Simulation summary

compound & space group & system & theory & remark & result & measured \\
\hline
Mg$_2$Cd$_3$SeTe$_4$ & #160 & - & PBEsol & - & E$_{form}$ -0.59 eV per atom & - \\
vanadyl molybdate & #85 & - & PBEsol & - & magnetic moment 0.13 μB per atom & - \\
FrKI2 & R-3m & - & vdW-DF2 & without LO-TO splitting & ω$_{max}$(Γ) 103 1/cm & - \\
Al$_4$BAs$_3$Sb$_2$ & #160 & - & PBEsol & - & E$_{form}$ -0.02 eV per atom & - \\
NbRuRhCu & Pmmm & on the lattice of NbRuNiCu & LDA (VWN) & - & D(E) averaged from about 0.2 eV below to about 0.2 eV above E$_F$ 0.892 states/eV per atom; mean Fermi speed 2.839 10⁵ m/s & - \\
Ba$_2$GeSe$_4$ & #11 & - & HSE06 & - & computed bandgap energy 2.43 eV & - \\
hexagonal zinc sulfide & - & +1.5% shear strain between [0001] and [11-20] & DD-PBE0 & - & computed bandgap energy 3.47 eV & unstrained ZnS (2H, P63mc): band gap = 3.91 eV (2 K, gap at Gamma) \\
BaRu$_2$Sn$_2$ & #139 & - & r2SCAN & - & E$_{form}$ -0.27 eV per atom & - \\
Y$_3$LuO$_8$ & #8 & - & MACE-MPA-0 (machine-learned potential) & - & E$_{form}$ -3.14 eV per atom & - \\
TiNb$_2$Ni$_3$ & #123 & - & BEEF-vdW & - & volume 14.1 A^3/atom & - \\
MgZr$_3$N$_4$ & #139 & - & HSE06 & - & E$_{form}$ -1.69 eV per atom & - \\
VH$_4$O$_2$Br$_2$ & #12 & - & RS-DDH & not the ground state & highest spin moment of any atom 2.678 μB & - \\